Computed values

crystal; space group; case; method; remark; formation energy per atom [eV atom⁻¹]; measured
ordered Hg0.5Mg0.5Se; I-42d, no. 122; -; PET-OMat-S (machine-learned potential); -; -0.7; -
palladium bromide PdBr3; C2/m, no. 12; atomically thin sheet, 1 layer; MACE-MPA-0 (machine-learned potential); doubtful: it includes the strain energy of another functional's geometry; -0.4; -
InSbS; C2/m, no. 12; atomically thin sheet, 1 layer; DFT (LDA); -; -0.3; -
CoTeS2; R-3m, no. 166; -; optB86b-vdW; doubtful: it includes the strain energy of another functional's geometry; -0.4; -
Hf2CuGe; P21/m; -; DFT (r2SCAN); -; -0.5; -
GaB4As5; Imm2, no. 44; -; DFT (r2SCAN); -; -0.1; -
Ga4PAs2Sb; I-4; -; DFT-PBEsol; -; -0.3; -
Pt3Ag2; I4/mmm; -; hybrid DFT (HSE06); doubtful: it includes the strain energy of another functional's geometry; 0.0; -
ZrTaIr2; P4/mmm; -; r²SCAN+SOC; -; -0.7; -
Y5ScAl4; P4/mmm; -; DFT-PBEsol; -; -0.3; -
intermetallic Ti2Cr; I4/mmm, no. 139; -; PET-OMat-S (machine-learned potential); -; 0.0; -
ordered InSe0.25S0.75; -; atomically thin sheet; DFT (LDA); doubtful: it includes the strain energy of another functional's geometry; -0.5; -
intermetallic VFe8; I4/mmm, no. 139; -; MACE-MPA-0 (machine-learned potential); -; 0.0; -
yttrium zirconium oxide Y4Zr3O12; P-1, no. 2; -; DFT (r2SCAN); -; -3.9; -
Pd3Te2Se2; Cm; -; SevenNet-0 (machine-learned potential); -; -0.4; -
Sr2SiO4; Fddd; -; PBEsol+D3(BJ); doubtful: it includes the strain energy of another functional's geometry; -3.1; Sr2SiO4 (phase not stated): formation enthalpy -2304.5 kJ/mol, or -3.4121 eV/atom (298 K)